Simulation summary

| Compound | Symmetry | System | observed | Functional | Remark | Result |
|---|---|---|---|---|---|---|
| CaF2-type CoSi2(110) slab | - | NM calculation | CoSi2 (Fm-3m): work function = 4.4 eV | r²SCAN | - | work function 5.0 eV |
| ZnHg3S4 | P-43m, #215 | - | - | HSE | - | calculated band gap 1.0 eV |
| TaY4N5 | I4, #79 | - | - | r²SCAN | - | volume 14 Å³/atom |
| Lu2OF4 | Pmc21, #26 | - | - | r2SCAN+U, at the ground state's structure | - | estimated depth of Ce³⁺'s 5d level below the conduction band 1.23 eV |
| ScO | Fm-3m | - | - | r2SCAN+rVV10 | - | formation energy -3.2 eV/atom |
| TiSc2CO2 | P63/mmc, #194 | - | - | r²SCAN | - | formation energy -2.3 eV/atom |
| Bi4O7 | Cmcm, #63 | - | - | r2SCANh | - | formation energy -1.1 eV/atom |
| NbGe2 | Fddd, #70 | - | NbGe2 (P6222): formation enthalpy = -20.8 kcal/mol, or -0.301 eV/atom (298 K) | r²SCAN | - | formation energy -0.3 eV/atom |
| InWO4F | C2/c | - | - | HSE | - | calculated band gap 5.5 eV |
| Al2YC2 | P63/mmc, #194 | - | - | r²SCAN | - | bulk modulus 140 GPa |
| Lu2O2Se | P63/mmc | N on O's site | - | r2SCAN+rVV10, against HSE06's band edges | - | dopant acceptor level above the valence-band top 0.12 eV; defect's deepest level, from the nearer band edge 0.12 eV |
| CuCsF4 | Cmc21, #36 | - | - | HSE | - | calculated least direct gap 4.05 eV; calculated band gap with spin-orbit coupling 4.03 eV |
| AgLi2As | Pnma, #62 | - | - | r2SCAN+rVV10 | - | magnetic moment 0.0 μB/atom |
| half-Heusler SnNiTh | - | - | - | r²SCAN | - | formation energy -0.7 eV/atom |
| Al12Co16Sr4LiNaSi4 | P4/mmm, #123 | - | - | r²SCAN | - | volume 16 Å³/atom |
| FeNi7O8 | Fm-3m, #225 | - | - | r2SCAN+U | - | formation energy -1.3 eV/atom |
| VAlBeO4 | Pnma, #62 | - | - | HSE | - | calculated band gap 2.7 eV |
| Ru4Na3O12 | P1, #1 | - | - | r²SCAN | - | volume 13 Å³/atom |
| SnPt2Cs | P63/mmc, #194 | - | - | r²SCAN | - | density 8.78 g/cm³; energy above competing phases 52 meV/atom; cohesive energy 4.21 eV/atom; states at Fermi level 0.32 per eV per atom |
| LiNdRuSi | P4/nmm | - | - | r²SCAN | - | volume 23 Å³/atom |
| Sn4Cu4La3 | Immm, #71 | - | - | r²SCAN | - | volume 23 Å³/atom |
| HfNi6Pt4ZnAl8 | I4/mmm | - | - | GGA-PBEsol | - | formation energy -0.8 eV/atom |
| V12Cu5O30 | P-1, #2 | - | - | r2SCAN+U | the magnetic order is undecided | largest atomic moment 0.71 μB; magnetisation 0.15 T; lead of parallel spins over the best other order 0.0 meV per magnetic atom |
| Sn2Nb3C2 | R-3m, #166 | - | - | r²SCAN | - | volume 16 Å³/atom |
| SnTiO3 | P6322, #182 | - | - | r2SCAN+rVV10 | - | density 4.70 g/cm³; energy above competing phases 27 meV/atom; cohesive energy 5.97 eV/atom |
| Hg4MgS5 | I-4m2, #119 | substitutional phosphorus on the sulfur site | - | the study of a defect (r2SCAN+rVV10, against HSE06's band edges, with one trapped carrier's self-interaction removed) | - | defect's formation energy in mid-gap, under the growth that favours it 1.19 eV |
| Sc8Cs6O15 | C2/m, #12 | - | - | r2SCAN+rVV10 | - | formation energy -3.1 eV/atom |
| Cr2Sc2Ba3As2O5 | I4/mmm, #139 | - | - | r²SCAN | - | density 5.52 g/cm³; energy above competing phases -15 meV/atom; cohesive energy 5.43 eV/atom; states at Fermi level 0.32 per eV per atom |
| VNb11Si11B | Amm2, #38 | - | - | r²SCAN | - | formation energy -0.6 eV/atom |
| VZn2O4 | Imma, #74 | - | - | r²SCAN | - | bulk modulus 182 GPa |
| ZrTiNbN4 | P2/m | - | - | r²SCAN | - | mean surface energy of the equilibrium shape 1.01 J/m²; share of the equilibrium shape on its main form of face 45 %; flatness of the equilibrium shape 1.27; elongation of the equilibrium shape 1.21; sphericity of the equilibrium shape 0.85; formation energy of a 5 nm particle -1.337 eV per atom |
| Al4O3(AsO4)2 | P-1 | - | - | HSE | - | calculated band gap 4.8 eV |